DFT results

## Li8Ba2BiSb3 (No. 6)
HSE06 results
remark: doubtful: it includes the strain energy of another functional's geometry
ΔE_mix vs. R-3m Li4BaBi2 and R-3m Li4BaSb2: 0.787 meV per atom